At the r²SCAN+rVV10 level, an antiparallel bilayer of CdI2-type ZnCl2 on HfS2 sliding from AbC AcB to AbC BaC stacking (sites lettered from the bottom, anions in capitals, strained to a common lattice) (remark: not checked against measurements) shows an a of 3.589 angstrom, an ε$_{biax}$(HfS$_2$ layer) of -1.05 %, a biaxial strain of the CdI2-type ZnCl2 layer of 1.77 %, a change in the electrostatic potential rise from the vacuum below to the vacuum above of -24.3 mV, a 2D ferroelectric polarization (half the magnitude of the out-of-plane dipole change per area on switching) of 0.108 pC/m and an interlayer binding energy per unit area for the AbC AcB stacking of 14.45 meV/Å².
According to LDA, a parallel bilayer of CdI2-type ZnCl2 on GaS sliding from AbbA BcA to AbbA CaB stacking (site letters run upward, cations lowercase and anions uppercase, layers constrained to equal in-plane lattice constants) (remark: not checked against measurements) has an a of 3.508 angstrom, a change in the electrostatic potential rise from the vacuum below to the vacuum above of 18.3 mV, a 2D ferroelectric polarization (half the magnitude of the out-of-plane dipole change per area on switching) of 0.081 pC/m, an energy barrier for interlayer sliding away from AbbA BcA stacking of 10.81 meV per unit cell, a sliding barrier per area (out of AbbA BcA stacking) of 1.015 meV/Å² and a barrier for layer sliding away from the AbbA CaB registry of 9.00 meV per unit cell.
According to LDA, a single quintuple layer of Ga$_2$SSe$_2$ in the α-In$_2$Se$_3$ type with S-Ga-Se-Ga-Se atomic sheets from the bottom (initialized polar with the tetrahedrally coordinated metal underneath the octahedrally coordinated one, then relaxed) (remark: not checked against measurements) has an a of 3.668 angstrom, a geometric thickness (between the outermost planes of atomic centers) of 6.16 angstrom, a signed height of the middle anion over the average metal z of 0.368 angstrom, an out-of-plane dipole moment per unit area P_2D (positive upward) of -9.43 pC/m and an out-of-plane electrostatic potential difference Δφ, vacuum above minus below of -1.065 V.
At the rev-vdW-DF2 level, a SnSe$_2$-supported ZrSSe layer (Se-Zr-S bottom to top) under the AbC AcB → AbC BaC sliding transition (site letters run upward, cations lowercase and anions uppercase, layers constrained to equal in-plane lattice constants) (remark: not checked against measurements) shows an a of 3.772 angstrom, a change in the electrostatic potential rise from the vacuum below to the vacuum above of -146.4 mV and a 2D ferroelectric polarization (half the magnitude of the out-of-plane dipole change per area on switching) of 0.648 pC/m.
According to optB86b-vdW, a SnSSe (Se-Sn-S from the bottom) on SnSe$_2$ bilayer as its top layer slides from the AbC AbC into the AbC BcA stacking (site letters run upward, cations lowercase and anions uppercase, layers constrained to equal in-plane lattice constants) (remark: not checked against measurements) has an a of 3.789 angstrom, a change in the electrostatic potential rise from the vacuum below to the vacuum above of 1.3 mV and a 2D ferroelectric polarization (half the magnitude of the out-of-plane dipole change per area on switching) of 0.006 pC/m.
According to LDA, a parallel GaSe homobilayer undergoing a sliding-induced stacking transition from AbbA BccB to AbbA CaaC (layers pressed together at 1 GPa, registry given from bottom to top, anions as capital letters) (remark: not checked against measurements) has a lattice constant set equal to that of the freestanding monolayer of 3.706 angstrom, a change in the electrostatic potential rise from the vacuum below to the vacuum above of 82.5 mV, a 2D ferroelectric polarization (half the magnitude of the out-of-plane dipole change per area on switching) of 0.365 pC/m, an energy barrier to lateral sliding of the layers of 24.52 meV per unit cell, an interlayer sliding barrier per unit area of 2.061 meV/Å² and a theoretical shear strength for interlayer slip of 489 MPa.
According to optB86b-vdW, a parallel bilayer of MgCl2 on SnS2 sliding from AbC AbC to AbC BcA stacking (sites lettered from the bottom, anions in capitals, strained to a common lattice) (remark: not checked against measurements) has an a of 3.654 angstrom, a change in the electrostatic potential rise from the vacuum below to the vacuum above of -25.4 mV, a 2D ferroelectric polarization (half the magnitude of the out-of-plane dipole change per area on switching) of 0.112 pC/m and an ideal interlayer shear strength for sliding from AbC AbC stacking of 249 MPa.
According to optB86b-vdW, sliding parallel MoSi$_2$N$_4$ bilayer, from AbBcBbA BcCaCcB to AbBcBbA CaAbAaC stacking (layers pressed together at 2 GPa, registry given from bottom to top, anions as capital letters) (remark: not checked against measurements) has a lattice constant set equal to that of the freestanding monolayer of 2.903 angstrom, a change in the electrostatic potential rise from the vacuum below to the vacuum above of -402.2 mV, a 2D ferroelectric polarization (half the magnitude of the out-of-plane dipole change per area on switching) of 1.781 pC/m, a theoretical shear strength for interlayer slip of 760 MPa, a 2D elastic stiffness constant C$_{11}$ of the monolayer of 539.1 N/m and a 2D elastic stiffness constant C$_{12}$ of the monolayer of 155.6 N/m.